Computed values

Task: estimate the LDA result for 4-layer WSe2 with AbA BaB AcA CaC stacking (anion positions in capital letters, lowest atomic plane first) (remark: not checked against measurements).
Answer: E_VBM − E_vac (top side) -5.111 eV and energy of the conduction band bottom with the top-side vacuum level set to zero -4.123 eV

Task: estimate the rev-vdW-DF2 result for a 5-layer stack of WS2 in AbA BcB CaC BcB CbC stacking (anion positions in capital letters, lowest atomic plane first) (remark: not checked against measurements).
Answer: E_VBM − E_vac (top side) -5.334 eV and energy of the conduction band bottom with the top-side vacuum level set to zero -4.265 eV

Task: estimate the rev-vdW-DF2 with spin-orbit coupling result for the AbA BcB stacking state of parallel-aligned bilayer H-MoTe2 (out-of-plane pressure of 4 GPa, stacking labeled bottom to top, anions in uppercase) (remark: not checked against measurements).
Answer: VBM at Γ relative to the vacuum level above -4.695 eV, contribution of layer 1 from the bottom to the valence band maximum 47 %, contribution of layer 2 from the bottom to the valence band maximum 53 %, vacuum-aligned CBM at K (top-side vacuum reference) -4.106 eV, layer-projected weight of the conduction band minimum (CBM) on layer 1 from the bottom 100 % and layer-projected weight of the conduction band minimum (CBM) on layer 2 from the bottom 0.00 %